First-principles data

We ran harmonic transition-state theory on r2SCAN+rVV10//rev-vdW-DF2 on the splitting of cyclo[C(CH₃)(SiCl)CHCHCHCH] into cyclo[C(CH₃)(Si)CHCHCHCH] and atomic chlorine on silicon-terminated PtSi(011) (all species adsorbed, axes b < a < c) (remark: the same calculation in rev-vdW-DF2 missed its lab check on barriers) and found that its log10 of the backward rate constant in site⁻¹ s⁻¹ at 300 °C and unit coverages is 6.5.